Calculated properties

MoNi2 [No. 63], lattice parameters set to MoRh2 values by r2SCAN -> near-Fermi-level density of states (DOS, window half-width ≈ 0.2 eV) 0.917 states/eV per atom
CaCuGeH [No. 129] by PBEsol (remark: without LO-TO splitting) -> ω_max(Γ) 907 cm-1
ordered Sc0.5Ga0.5N [No. 160] by HSE06+BSE (remark: doubtful: the k-mesh, or the interpolation on it, may be too coarse) -> binding energy of the lowest zero-momentum exciton 0.249 eV, optical gap (lowest bright exciton) 3.072 eV
Co4N [Pm-3m], +2.4% biaxial strain in the (001) plane, other dimensions held by PBEsol -> frequency of the lowest Γ-point optical mode (negative values denote imaginary frequencies) 85.50 cm-1